Calculated properties

Q: What does rev-vdW-DF2 give for monoclinic SnReSe2Te2 (Pm) (pressure: 4.5 GPa)?
A: The calculated band gap is 0.00 eV.

Q: What does DFT-PBE give for GaAl2As3 (Cc) (remark: doubtful)?
A: The mean electron mass is 0.33 m_e.